DFT results

At the MACE-MPA-0 (machine-learned potential) level, MoMnIr2 (P4/mmm) shows an isotropic shear modulus μ (Hill approximation) of 169.0 GPa, an aggregate Young's modulus Y (VRH) of 415.3 GPa, a stiffness matrix element C11 of 396.7 GPa, a stiffness matrix element C12 of 160.5 GPa, a stiffness matrix element C13 of 173.4 GPa and a stiffness matrix element C33 of 506.3 GPa.
At the hybrid DFT (HSE06) level, Ca₂I₃Br (P-3m1) shows a computed energy band gap of 3.64 eV.
According to DFT (PBEsol), Mg₃WO₆ (R3) has an εs of 15.2.
At the GFN1-xTB (tight binding) level, Sn₆SiGe₃ (Imm2) (P = 1 GPa) shows a cell volume per atom of 28.7 Å³/atom.